Calculated properties

Crystal, Symmetry, Case, Theory, Remark, Result
H2S adsorbate on the clean (111) surface of palladium, -, "molecular adsorbate, areal density 0.95 nm⁻²", r2SCAN+rVV10, -, E_def(surface) 0.02 eV; molecular deformation energy on adsorption 0.00 eV; ΔE_int of the deformed adsorbate and slab -1.11 eV; change in nonlocal dispersion energy on adsorption -0.23 eV; ZPE change on adsorption 0.06 eV; highest harmonic vibrational frequency of the adsorbate 2579 1/cm
F⁻ + SiCl3⁺ ion-pair channel of gas-phase SiFCl3 under electron impact, -, -, B2GP-PLYP-D3(BJ)//ωB97X-D3(BJ), not checked against measurements, thermodynamic threshold energy at 0 K 11.01 eV
shorted MIM structure with VN(001) plates and a (001)-oriented P4mm PbTiO3 insulator, -, "17 cation planes thick, ending in TiO2, rock-salt VN strained to fit the film, abrupt single-domain model", PBEsol with a finer k-mesh on r2SCAN+rVV10 geometries, "the same calculation in HSE06 missed its lab check; the electrode is strained by up to 5.3%; sensitive to the k-mesh; carriers spilled into the film in r2SCAN+rVV10, so barriers and fields reflect a pinned band edge, not the interface", Φ_n (P pointing away from the interface) 0.32 eV; electron Schottky barrier height with polarization pointing toward the interface -0.39 eV; Schottky barrier for holes Φ_Bp (P away from the contact) 1.32 eV; hole barrier height for polarization directed toward the interface 2.02 eV
amorphous SiO2 with 4.1 OH per nm², -, "reaction O-H* + MoCl5 → O-MoCl4* + HCl at a full inhibitor layer of 1,3-dimethylimidazol-2-ylidene (bound by IMe + H* → C5H9N2*; 0.7 per nm²), 1.45 nm² cell, gas at 10 Pa", transition-state theory on rev-vdW-DF2//r2SCAN+rVV10, not checked against measurements; one patch of a glass that a learned potential made; the slab has a lower form; with estimated vibrations, "E_a(from adsorbed state, 400 °C) in the Arrhenius rate law 1.77 eV; log10 of the rate constant from the adsorbed state in s⁻¹ at 400 °C 0.0; log10 of the backward rate constant (s⁻¹) at 400 °C 10.0; log10 of the reaction probability per surface collision at 400 °C -3.7"
reaction PhEt* + O* → cyclo[C(CHCH3)CHCHCHCHCH]* + OH* on Mo(111), -, PhEt: ethylbenzene, harmonic transition-state theory on RPBE//rev-vdW-DF2, -, "log10 of the forward rate constant in s⁻¹ at 200 °C, per site at unit coverages 7.2; log10 of the forward rate constant in s⁻¹ at 300 °C, per site at unit coverages 8.2; log10 of the forward rate constant in s⁻¹ at 400 °C, per site at unit coverages 8.9; lg(k_rev/s⁻¹) at 300 °C, site-normalised, unit coverages 8.0"
wurtzite GaN with Li on 4.17% of the cation sites and Nb on 4.17% of the cation sites, -, "stress-free, one quasi-random Ga44Li2Nb2N48 cell", DFT-PBEsol, the same calculation in r2SCAN+rVV10 missed its lab check, ion-clamped dielectric constant perpendicular to c 6.07; ε_∞ parallel to c 6.32
wurtzite InN, P63mc, interstitial Mo, r2SCAN with HSE06 band edges, a lower state may be missing; the guest may have taken a host atom's site; a further charge may be stable; this method missed its lab check, most positive stable charge state 6 e
Br⁻ + RhBr⁺ ion-pair channel of gas-phase RhBr2 under electron impact, -, -, B2GP-PLYP-D3(BJ)//ωB97X-D3(BJ), not checked against measurements, thermodynamic threshold energy at 0 K 7.93 eV
bare monoclinic HfO2(-111), -, "Si atom (in Cl3Si; bonded to 3 Cl, and to O of the surface) of reacted SiCl4 (split into Cl3Si (on Hf and O) and Cl (on Hf)), coverage 0.76 per nm²", HSE06 ΔSCF on r2SCAN+rVV10 geometries, not checked against measurements; other products may be lower, Si 2p3/2 BE shift from Si with 4 bonded Cl neighbors in SiCl4 vapor -1.15 eV
amorphous In-Zn oxide (In:Zn = 1:1), -, "Zn atom (bonded to 4 O; 3.53 Å from the defect) at an O vacancy (charge 0; the missing O was bonded to 2 In and 1 Zn; nearest metals Zn at 1.7 Å, In at 1.7 Å, In at 2.1 Å, In at 3.2 Å and In at 3.4 Å)", DFT-r2SCAN, such values missed their lab check; a learned potential made the glass, ⁶⁷Zn NMR quadrupolar coupling parameter C_Q -28.3 MHz; EFG tensor asymmetry 0.44
r-TiO2 (rutile phase), -, "(001) film at 25% of the full misfit strain on RhO2, space group P42/mnm, ideal rutile axes with a ≤ b, single domain, T = 0 K, constant strain", DFT-PBEsol, the same calculation in r2SCAN+rVV10 missed its lab check; undoped rutile TiO2 comes out much too soft, effective out-of-plane k value over ±1 MV/cm 370; out-of-plane induced polarization at 1 MV/cm 32.65 μC cm⁻²; dielectric energy storage density under a field of 1 MV/cm perpendicular to the film 11.58 J/cm³
hydrogenated amorphous silicon carbonitride (SiCN:H) with 21% H (modelled as Si46N32C26H28), -, "reaction Si-C + H2O → Si-OH + H-C of one molecule with one Si-C bond, at one 1.91 Å bond picked for a low product, with the attacked Si bonded to 2 N and 2 C, and the leaving C to 1 H and 3 Si at angles of 84°, 114° and 122° to the bond", PBE0-D3(BJ) on r2SCAN+rVV10 geometries, the glass is a bond-switching model; this glass's gap and easiest reactions may be those of defects, theoretical band gap E_g at Γ of the pristine host (no molecule present) 3.19 eV; theoretical Γ-point band gap of the supercell in the pre-reaction complex 3.19 eV; theoretical electronic gap of the cell at k = 0 in the transition state (TS) 3.17 eV; theoretical Γ–Γ gap of the periodic cell in the product configuration 3.30 eV
the gas-phase reaction Ca(NEt2)2 → CaH(NEt2) + EtN=CHMe, -, -, ωB97M(2)//PBE0-D3(BJ), not checked against measurements; the saddle lies below the separated products, "ΔH‡ (298 K), one step 90.0 kJ/mol"
polar orthorhombic (Pca21) Hf0.5Zr0.5O2 with Ga on 6.25% of the cation sites and compensating vacancies on 1.56% of the O sites, -, "(001) film at -2% biaxial strain, one quasi-random Hf15Zr15Ga2O63 cell", HSE06 on r2SCAN+rVV10 geometries, not checked against measurements, theoretical band gap (counting any defect levels) 5.27 eV
dissociative electron attachment to gas-phase Pb(OH)3 forming OH⁻ and Pb(OH)2, -, -, r2SCAN-D4//ωB97X-D3(BJ), not checked against measurements, thermodynamic threshold energy at 0 K -0.53 eV
lone nickel adatom on monolayer WSe2, -, -, r2SCAN+rVV10, -, "adatom–Se bond length (shortest) at the most stable site 2.21 Å; adsorption height at the most stable site, measured from the clean surface's topmost atom 0.95 Å; Bader charge q in the most favorable site 0.22 e; adatom spin moment magnitude (Hirshfeld) at the preferred adsorption site 0.00 μ_B"